{"formula": "D1a WNi4", "xc": "WC", "density of states within about 0.2 eV of the Fermi energy [states/eV per atom]": 0.904}
{"formula": "VPt3", "sg": "Pm-3m", "xc": "GGA-PBEsol", "density of states within about 0.2 eV of the Fermi energy [states/eV per atom]": 1.147, "spin polarization near the Fermi level [%]": 73.12, "largest atomic spin magnetic moment [μ_B]": 1.365, "experimental value": "VPt3 (phase not stated): ordered moment 1 μB (for V, 1.7 K, atomically ordered)"}
{"formula": "tetragonal CuZn4O5", "sg": "I-4m2", "xc": "LAK", "density of states within about 0.2 eV of the Fermi energy [states/eV per atom]": 0.200, "spin polarization near the Fermi level [%]": -99.87, "largest atomic spin magnetic moment [μ_B]": 0.624}
{"formula": "hcp silver", "case": "-0.75% biaxial strain parallel to (11-20)", "xc": "r2SCAN+D3(BJ)", "density of states within about 0.2 eV of the Fermi energy [states/eV per atom]": 0.275, "Fermi-surface average of vF [10⁵ m/s]": 13.74}
{"formula": "SnReSe4", "sg": "P-6m2", "xc": "optB88-vdW", "density of states within about 0.2 eV of the Fermi energy [states/eV per atom]": 0.568}
{"formula": "tetragonal LaNi2Ge2", "sg": "I4/mmm", "xc": "GGA-PBEsol", "density of states within about 0.2 eV of the Fermi energy [states/eV per atom]": 0.795}
{"formula": "monoclinic RuRh", "sg": "C2", "case": "+0.5% biaxial strain parallel to (010)", "xc": "LDA", "density of states within about 0.2 eV of the Fermi energy [states/eV per atom]": 0.980}
{"formula": "hexagonal TaSiC2", "sg": "P6_3mc", "case": "+1.5% biaxial strain parallel to (0001)", "xc": "GGA-PBEsol", "density of states within about 0.2 eV of the Fermi energy [states/eV per atom]": 0.344, "energy relative to the unstrained structure [meV per atom]": 6.418, "direction-averaged in-plane stress σip (positive for tension) [GPa]": 6.160}
{"formula": "rhombohedral PdAu", "sg": "R-3m", "xc": "GGA-PBE", "density of states within about 0.2 eV of the Fermi energy [states/eV per atom]": 0.631, "Fermi-surface average of vF [10⁵ m/s]": 5.241}
{"formula": "hexagonal TaNbSe2Te2", "sg": "P-6m2", "xc": "GGA-PBE", "density of states within about 0.2 eV of the Fermi energy [states/eV per atom]": 1.024}
{"formula": "rhombohedral Zr3NbC4", "sg": "R-3m", "xc": "r²SCAN", "density of states within about 0.2 eV of the Fermi energy [states/eV per atom]": 0.248}
{"formula": "rhombohedral Ag3Cu3GaSb", "sg": "R3m", "xc": "LDA", "density of states within about 0.2 eV of the Fermi energy [states/eV per atom]": 0.262}